{"formula": "adsorbate-free Cu (111) facet", "case": "surface Cu atom (bonded to 9 Cu, and to O of the adsorbate; 0.1 Å above the adsorbate-free surface's top heavy atom; one of 2 alike) beside intact adsorbed MoO2Cl2, surface coverage 1.14 nm⁻²", "xc": "r2SCAN+rVV10", "remark": "partly dissociated, with a bond stretched by over 18%; at best metastable, as a reacted form is lower", "d_min(Cu–Cu) [Å]": 2.50, "max. Cu-Cu bond distance [Å]": 2.60, "r(Cu_surf–O_ads) [Å]": 2.23}